First-principles data

MgLa$_{2}$SiO$_{6}$ (No. 87), -1.2% (001) biaxial strain by HSE06 => calculated energy gap 4.73 eV
LaYTl2S4 (P2/m) by PBEsol (remark: without LO-TO splitting) => highest phonon wavenumber at q = 0 (without LO–TO splitting) 260 cm-1
Rb2PdH6 (Fm-3m) by rSCAN => electron effective mass m* 0.69 m0
Rb2InScS4 (P-3m1) by LAK => calculated energy gap 2.61 eV
BaMg$_{4}$Sn$_{2}$Si (No. 123), at the lattice parameters of BaMg$_{4}$Ge$_{2}$Si by HSE12 => calculated energy gap 0.00 eV
InGaAsSb (P-4m2) by r2SCAN => mean atomic volume 28.7 Å³/atom
ZnSiO$_{3}$ (No. 38) by PBEsol (remark: without LO-TO splitting) => highest phonon wavenumber at q = 0 (without LO–TO splitting) 976 cm-1
MgZn$_{2}$SSe$_{2}$ (No. 71) by HSE06 (remark: doubtful) => electron effective mass m* 0.24 m0